Simulation summary

crystal  symmetry  system  theory  work function φ [eV]  expt.
HfGe₂  -  (001) film, about 9 Å thick, with Nb for the outermost Hf  PBE  4.2  -
NiPtCo  P3m1  (112̄0)-oriented surface, 6.5 Å film  PBEsol  4.8  -
B20 CoGe  P213  (001) surface, 7.0 Å film  PBE  4.5  -
WN  P6₃/mmc  (101̄0)-oriented surface, 4.9 Å film  PBE  5.0  WN (phase not stated): work function = 5 eV (capacitor top electrode material)